| formula | space group | system | experiment | functional | remark | surface formation energy [J m⁻²] |
|---|---|---|---|---|---|---|
| tetragonal AuCu₄ | I4/mmm | (110) face, thickness t = 7.7 Å | Cu0.8Au0.2 (alloy): mean surface energy = 1.16 J/m² (1123 K) | DFT-r2SCAN | - | 1.46 |
| monoclinic Al₃B₂P₄As | Cm | (010) face, thickness t = 3.6 Å | - | PBEsol+D3(BJ) | doubtful: it includes the strain energy of another functional's geometry | 1.01 |
| orthorhombic Sc₂SbBi | Pbcm | (100) face, thickness t = 8.3 Å | - | DFT-HSE06 | doubtful: it includes the strain energy of another functional's geometry | 0.90 |
| orthorhombic Hg₂ZnS₃ | Cmc2₁ | (010) face, thickness t = 10.5 Å | - | DFT-HSE06 | - | 0.25 |
| orthorhombic GaAl₂As₃ | Cmc2₁ | (110) face, thickness t = 12.0 Å | - | LAK | doubtful: it includes the strain energy of another functional's geometry | 0.72 |
| orthorhombic InNiO₃ | Pnma | (001) face, thickness t = 7.6 Å | - | DFT (LDA) | doubtful: it includes the strain energy of another functional's geometry | 1.79 |
| monoclinic ordered Hg₀.₂₅Zn₀.₇₅Te | Cm | (010) face, thickness t = 8.7 Å | - | BEEF-vdW | doubtful: it includes the strain energy of another functional's geometry | 0.22 |
| trigonal Rb₂LiTiCl₆ | P-3m1 | (10-10) face, thickness t = 12.1 Å | - | SOGGA | doubtful: it includes the strain energy of another functional's geometry | 0.10 |
| Cr2Al3 | P4132 | (110) surface, 9.1 Å film | - | DFT-r2SCAN | - | 2.35 |
| tetragonal CoPt₂Cu | I4/mmm | (100) face, thickness t = 3.8 Å | - | DFT-PBEsol | - | 2.26 |
| Zr6C2N | P42/mnm | (101) surface, 9.5 Å film | - | HISS | doubtful: it includes the strain energy of another functional's geometry | 2.60 |
| AlB2-type scandium diboride | - | (10-11) face, thickness t = 17.1 Å | - | SevenNet-0 (machine-learned potential) | - | 1.81 |
| monoclinic Ti₂HfMoC₄ | C2/m | (010) face, thickness t = 4.6 Å | - | DFT-HSE06 | doubtful: it includes the strain energy of another functional's geometry | 3.60 |
| orthorhombic Ca₂Ni₂Zn | Immm | (100) face, thickness t = 4.1 Å | - | DFT-PBEsol | - | 1.01 |
| PbSn2SSe2 | I4/mmm | (110) surface, 5.9 Å film | - | DFT-HSE06 | doubtful: it includes the strain energy of another functional's geometry | 0.04 |
| UIrSi3 | I4mm | (100) surface, 8.2 Å film | - | DFT-PBEsol | - | 1.63 |